{"formula": "non-crystalline Al2O3 with 7.2 surface OH groups per square nanometer", "case": "reaction C6H5FN* + H* → FC6H4NH2 at a full inhibitor layer of FC6H4NH2 (bound by FC6H4NH2 + OH* → C6H5NF* + H2O; 3.6 per nm²), 1.11 nm² supercell", "xc": "transition-state theory on rev-vdW-DF2//r2SCAN+rVV10", "remark": "r2SCAN+rVV10 missed its lab check on layers' densities and losses; one patch of a glass that a learned potential made; the slab has a lower form", "activation energy of the forward reaction from the local Arrhenius slope at 250 °C [eV]": 0.70, "decadic logarithm of the rate constant for the forward step in s⁻¹ at 250 °C": 6.0, "log10(k_−1/s⁻¹) for the reverse step at 250 °C": 8.5, "E_a for desorption of the gaseous product (Arrhenius, 250 °C) [eV]": 0.91, "log10 of the rate coefficient for desorption of the gaseous product in s⁻¹ at 250 °C": 9.7}
{"formula": "Cu2O(100) with 5.6×10¹⁴ cm⁻² bridging OH (copper native oxide model)", "case": "reaction C4H9S* → C4H8 + SH* at a full inhibitor layer of butanethiol (bound by BuSH + OH* → C4H9S* + H2O; 5.6 per nm²), 1.43 nm² supercell", "xc": "transition-state theory on rev-vdW-DF2//r2SCAN+rVV10", "remark": "r2SCAN+rVV10 missed its lab check on layers' densities and losses", "activation energy of the forward reaction from the local Arrhenius slope at 250 °C [eV]": 2.32, "decadic logarithm of the rate constant for the forward step in s⁻¹ at 250 °C": -9.3, "log10(k_−1/s⁻¹) for the reverse step at 250 °C": -4.3, "E_a for desorption of the gaseous product (Arrhenius, 250 °C) [eV]": 0.33, "log10 of the rate coefficient for desorption of the gaseous product in s⁻¹ at 250 °C": 12.6}
{"formula": "non-crystalline TiO2 with 4.1 surface OH groups per square nanometer", "case": "reaction C5H13O3Si* + H* → C5H14O3Si at a full inhibitor layer of trimethoxy(propyl)silane (bound by Si(nPr)(OMe)3 + H* → SiC5H13O2* + CH4O; 2.0 per nm²), 1.46 nm² supercell", "xc": "transition-state theory on optB88-vdW//r2SCAN+rVV10", "remark": "r2SCAN+rVV10 missed its lab check on layers' densities and losses; one patch of a glass that a learned potential made; with estimated vibrations", "activation energy of the forward reaction from the local Arrhenius slope at 250 °C [eV]": 0.69, "decadic logarithm of the rate constant for the forward step in s⁻¹ at 250 °C": 6.6, "E_a for desorption of the gaseous product (Arrhenius, 250 °C) [eV]": 1.92, "log10 of the rate coefficient for desorption of the gaseous product in s⁻¹ at 250 °C": 1.7}
{"formula": "hydroxylated monoclinic ZrO2(-111), with 4.5 bridging OH per nm²", "case": "reaction C6H6N* + H* → aniline at a full inhibitor layer of aniline (bound by aniline + OH* → C6H6N* + H2O; 2.3 per nm²), 1.33 nm² cell", "xc": "transition-state theory on optB88-vdW//r2SCAN+rVV10", "remark": "r2SCAN+rVV10 missed its lab check on layers' densities and losses", "activation energy of the forward reaction from the local Arrhenius slope at 250 °C [eV]": 0.18, "decadic logarithm of the rate constant for the forward step in s⁻¹ at 250 °C": 10.9, "log10(k_−1/s⁻¹) for the reverse step at 250 °C": 9.7, "E_a for desorption of the gaseous product (Arrhenius, 250 °C) [eV]": 1.66, "log10 of the rate coefficient for desorption of the gaseous product in s⁻¹ at 250 °C": 2.1}
{"formula": "non-crystalline Ta2O5 with 4.7 surface OH groups per square nanometer", "case": "reaction C4H12NOSi* + H* → C4H13NOSi at a full inhibitor layer of bis(dimethylamino)dimethylsilane (bound by SiMe2(NMe2)2 + H* → SiC4H12N* + C2H7N; 3.1 per nm²), 1.27 nm² supercell", "xc": "transition-state theory on rev-vdW-DF2//r2SCAN+rVV10", "remark": "r2SCAN+rVV10 missed its lab check on layers' densities and losses; one patch of a glass that a learned potential made; the slab has a lower form", "activation energy of the forward reaction from the local Arrhenius slope at 250 °C [eV]": 0.50, "decadic logarithm of the rate constant for the forward step in s⁻¹ at 250 °C": 8.3, "log10(k_−1/s⁻¹) for the reverse step at 250 °C": 12.8, "E_a for desorption of the gaseous product (Arrhenius, 250 °C) [eV]": 1.25, "log10 of the rate coefficient for desorption of the gaseous product in s⁻¹ at 250 °C": 7.8}
{"formula": "non-crystalline SiO2 with 4.1 surface OH groups per square nanometer", "case": "reaction C7H18NO2Si* + H* → C3H9N + C4H10O2Si* at a full inhibitor layer of (3-aminopropyl)triethoxysilane (bound by APTES + H* → SiC7H18NO2* + C2H6O; 1.4 per nm²), 1.45 nm² supercell", "xc": "transition-state theory on optB88-vdW//r2SCAN+rVV10", "remark": "r2SCAN+rVV10 missed its lab check on layers' densities and losses; a higher saddle may lie on the way; one patch of a glass that a learned potential made; the saddle covers only part of the step; the slab has a lower form", "activation energy of the forward reaction from the local Arrhenius slope at 250 °C [eV]": 2.46, "decadic logarithm of the rate constant for the forward step in s⁻¹ at 250 °C": -9.6, "log10(k_−1/s⁻¹) for the reverse step at 250 °C": -5.4}
{"formula": "non-crystalline HfO2 with 6.7 surface OH groups per square nanometer", "case": "reaction C5H9O2* + H* → tBuCOOH at a full inhibitor layer of pivalic acid (bound by tBuCOOH + OH* → C5H9O2* + H2O; 3.3 per nm²), 1.19 nm² supercell", "xc": "transition-state theory on rev-vdW-DF2//r2SCAN+rVV10", "remark": "r2SCAN+rVV10 missed its lab check on layers' densities and losses; from a constrained structure, not a true saddle; one patch of a glass that a learned potential made; with estimated vibrations", "activation energy of the forward reaction from the local Arrhenius slope at 250 °C [eV]": 0.78, "decadic logarithm of the rate constant for the forward step in s⁻¹ at 250 °C": 5.9}
{"formula": "clean (111) facet of Cu", "case": "reaction C2F3O2* → CF3* + CO2 at a full inhibitor layer of CF3COOH (bound by CF3COOH → C2O2F3* + ½ H2; 6.1 per nm²), 1.48 nm² supercell", "xc": "transition-state theory on rev-vdW-DF2//r2SCAN+rVV10", "remark": "r2SCAN+rVV10 missed its lab check on layers' densities and losses; other bonds change too; with estimated vibrations", "activation energy of the forward reaction from the local Arrhenius slope at 250 °C [eV]": 2.64, "decadic logarithm of the rate constant for the forward step in s⁻¹ at 250 °C": -12.2, "log10(k_−1/s⁻¹) for the reverse step at 250 °C": 7.8}
{"formula": "amorphous MoO3 slab with a surface OH density of 4.1 per nm², modeling the native oxide on molybdenum", "case": "reaction C3H9OSi* + H* → C3H10OSi at a full inhibitor layer of (dimethylamino)trimethylsilane (bound by SiMe3(NMe2) + H* → SiC3H9* + C2H7N; 2.7 per nm²), 1.46 nm² supercell", "xc": "transition-state theory on ωB97M-V//r2SCAN+rVV10", "remark": "r2SCAN+rVV10 missed its lab check on layers' densities and losses; an approximate top, which may be no true saddle; one patch of a glass that a learned potential made; with estimated vibrations", "activation energy of the forward reaction from the local Arrhenius slope at 250 °C [eV]": 1.17, "decadic logarithm of the rate constant for the forward step in s⁻¹ at 250 °C": 2.2, "log10(k_−1/s⁻¹) for the reverse step at 250 °C": 7.1}
{"formula": "bare Mo(110)", "case": "reaction C4H9S* → C4H9* + S* at a full inhibitor layer of butanethiol (bound by BuSH → C4H9S* + ½ H2; 5.9 per nm²), 1.54 nm² cell", "xc": "transition-state theory on optB88-vdW//r2SCAN+rVV10", "remark": "r2SCAN+rVV10 missed its lab check on layers' densities and losses; a structure isn't fully relaxed", "activation energy of the forward reaction from the local Arrhenius slope at 250 °C [eV]": 0.74, "decadic logarithm of the rate constant for the forward step in s⁻¹ at 250 °C": 6.1, "log10 of the site-normalized forward reaction rate in s⁻¹ at 250 °C, treating the reaction as irreversible": 6.1}
{"formula": "native cobalt oxide, modelled as wurtzite CoO(0001) with 5.7 bridging OH/nm²", "case": "reaction C6H6N* + H* → aniline at a full inhibitor layer of aniline (bound by aniline + OH* → C6H6N* + H2O; 3.6 per nm²), 1.40 nm² supercell", "xc": "transition-state theory on r2SCAN+rVV10", "remark": "this method missed its lab check on layers' densities and losses; a lower path may exist", "activation energy of the forward reaction from the local Arrhenius slope at 250 °C [eV]": 0.77, "base-10 logarithm of the forward frequency factor in s⁻¹ at 250 °C": 12.6, "decadic logarithm of the rate constant for the forward step in s⁻¹ at 250 °C": 5.2, "log10(k_−1/s⁻¹) for the reverse step at 250 °C": 11.6}
{"formula": "a-Si3N4 with 4.3 NH2/nm² and 4.3 NH/nm²", "case": "reaction C2H3O2* + H* → AcOH at a full inhibitor layer of acetic acid (bound by AcOH + NH2* → C2H3O2* + NH3; 4.3 per nm²), 1.16 nm² supercell", "xc": "transition-state theory on r2SCAN+rVV10", "remark": "this method missed its lab check on layers' densities and losses; a higher saddle may lie on the way; its edge-sharing tetrahedra may be unusually reactive; one patch of a glass that a learned potential made; the saddle may be that of another motion; the slab has a lower form", "activation energy of the forward reaction from the local Arrhenius slope at 250 °C [eV]": 2.14, "base-10 logarithm of the forward frequency factor in s⁻¹ at 250 °C": 12.5, "decadic logarithm of the rate constant for the forward step in s⁻¹ at 250 °C": -8.0, "log10(k_−1/s⁻¹) for the reverse step at 250 °C": 10.8}
{"formula": "bare Ru(0001)", "case": "reaction CH3O3S* → CH3* + O3S* at a full inhibitor layer of methanesulfonic acid (bound by MeSO3H → CH3SO3* + ½ H2; 5.7 per nm²), 1.57 nm² cell", "xc": "transition-state theory on optB88-vdW//r2SCAN+rVV10", "remark": "r2SCAN+rVV10 missed its lab check on layers' densities and losses", "activation energy of the forward reaction from the local Arrhenius slope at 250 °C [eV]": 1.17, "decadic logarithm of the rate constant for the forward step in s⁻¹ at 250 °C": 3.7, "log10 of the site-normalized forward reaction rate in s⁻¹ at 250 °C, treating the reaction as irreversible": 3.7}
{"formula": "amorphous WO3 with 4.1 OH/nm² (model of the native oxide on W)", "case": "reaction C2H5O* + H* → EtOH at a full inhibitor layer of ethanol (bound by EtOH + OH* → C2H5O* + H2O; 3.4 per nm²), 1.46 nm² supercell", "xc": "transition-state theory on r2SCAN+rVV10", "remark": "this method missed its lab check on layers' densities and losses; may be too low, as electrons probably enter the slab's coarsely sampled conduction band; one patch of a glass that a learned potential made", "activation energy of the forward reaction from the local Arrhenius slope at 250 °C [eV]": 0.18, "base-10 logarithm of the forward frequency factor in s⁻¹ at 250 °C": 12.9, "decadic logarithm of the rate constant for the forward step in s⁻¹ at 250 °C": 11.2, "E_a for desorption of the gaseous product (Arrhenius, 250 °C) [eV]": 1.83, "log10 of the pre-exponential of the product desorption step in s⁻¹ at 250 °C": 18.5, "log10 of the rate coefficient for desorption of the gaseous product in s⁻¹ at 250 °C": 0.9}